Simulation summary

ordered Hf$_{0.5}$Ti$_{1.5}$Al (space group P-3m1) by DFT-r2SCAN → interband imaginary permittivity ε″ at 0.5 eV 23, interband imaginary permittivity ε″ at 0.75 eV 19, interband imaginary permittivity ε″ at 1 eV 28, interband imaginary permittivity ε″ at 1.25 eV 27, interband imaginary permittivity ε″ at 1.5 eV 26, interband imaginary permittivity ε″ at 2 eV 22
VBi$_{6}$O$_{12}$ (space group R-3) by DFT-r2SCAN → interband imaginary permittivity ε″ at 3 eV 1.8, interband imaginary permittivity ε″ at 5 eV 6.5